According to r²SCAN, ZnSr2S3 (Pnma) has a ratio of bulk modulus to shear modulus of 1.66, a longitudinal speed of sound of 4.90 km s⁻¹, a transverse sound velocity of 2.83 km s⁻¹, an average sound speed v_avg of 3.14 km s⁻¹, a TD of 326 K and a κph,min of 0.71 W/mK.

According to r²SCAN, RuPd4 (I4/m) (remark: metallic, and in good metals electrons carry most of the heat) has a ratio of bulk modulus to shear modulus of 2.88, a longitudinal speed of sound of 4.75 km s⁻¹, a transverse sound velocity of 2.31 km s⁻¹, an average sound speed v_avg of 2.60 km s⁻¹, a TD of 315 K and a κph,min of 0.86 W/mK.

At the r²SCAN level, ScMn2Ga4 (I4/mmm) (remark: metallic, and in good metals electrons carry most of the heat) shows a ratio of bulk modulus to shear modulus of 1.60, a longitudinal speed of sound of 5.07 km s⁻¹, a transverse sound velocity of 2.96 km s⁻¹, an average sound speed v_avg of 3.28 km s⁻¹, a TD of 391 K and a κph,min of 0.98 W/mK.

According to r2SCAN+U, V4O7F5 (P1) has a ratio of bulk modulus to shear modulus of 0.79, a longitudinal speed of sound of 5.14 km s⁻¹, a transverse sound velocity of 3.53 km s⁻¹, an average sound speed v_avg of 3.84 km s⁻¹, a TD of 498 K and a κph,min of 1.3 W/mK.

According to r²SCAN, MgAg8In2 (C2/m) (remark: metallic, and in good metals electrons carry most of the heat) has a ratio of bulk modulus to shear modulus of 4.22, a longitudinal speed of sound of 3.54 km s⁻¹, a transverse sound velocity of 1.50 km s⁻¹, an average sound speed v_avg of 1.70 km s⁻¹, a TD of 192 K and a κph,min of 0.53 W/mK.

According to r²SCAN, UNd3O6Cl3 (P6_3/m) has a ratio of bulk modulus to shear modulus of 1.99, a longitudinal speed of sound of 4.73 km s⁻¹, a transverse sound velocity of 2.59 km s⁻¹, an average sound speed v_avg of 2.89 km s⁻¹, a TD of 339 K and a κph,min of 0.85 W/mK.

According to r²SCAN, Cu4Gd4Rb2S9 (C2/m) has a ratio of bulk modulus to shear modulus of 1.68, a longitudinal speed of sound of 4.43 km s⁻¹, a transverse sound velocity of 2.55 km s⁻¹, an average sound speed v_avg of 2.83 km s⁻¹, a TD of 300 K and a κph,min of 0.67 W/mK.

At the r2SCAN+rVV10 level, C5H11CuNO7S (P2_1) shows a ratio of bulk modulus to shear modulus of 3.04, a longitudinal speed of sound of 3.97 km s⁻¹, a transverse sound velocity of 1.90 km s⁻¹, an average sound speed v_avg of 2.13 km s⁻¹, a TD of 306 K and a κph,min of 1.0 W/mK.

According to r²SCAN, NiGdSb (F-43m) has a ratio of bulk modulus to shear modulus of 1.67, a longitudinal speed of sound of 4.45 km s⁻¹, a transverse sound velocity of 2.57 km s⁻¹, an average sound speed v_avg of 2.85 km s⁻¹, a TD of 305 K and a κph,min of 0.69 W/mK.

According to r²SCAN, Sc2S3 (R-3) has a ratio of bulk modulus to shear modulus of 1.68, a longitudinal speed of sound of 6.49 km s⁻¹, a transverse sound velocity of 3.74 km s⁻¹, an average sound speed v_avg of 4.15 km s⁻¹, a TD of 443 K and a κph,min of 1.0 W/mK.

At the r²SCAN level, Cs2LiCoC6N6 (Fm-3m) shows a ratio of bulk modulus to shear modulus of 3.40, a longitudinal speed of sound of 3.75 km s⁻¹, a transverse sound velocity of 1.72 km s⁻¹, an average sound speed v_avg of 1.94 km s⁻¹, a TD of 221 K and a κph,min of 0.58 W/mK.

At the r²SCAN level, Au5La4Ba (P4/mmm) (remark: metallic, and in good metals electrons carry most of the heat) shows a ratio of bulk modulus to shear modulus of 3.20, a longitudinal speed of sound of 2.98 km s⁻¹, a transverse sound velocity of 1.40 km s⁻¹, an average sound speed v_avg of 1.57 km s⁻¹, a TD of 155 K and a κph,min of 0.35 W/mK.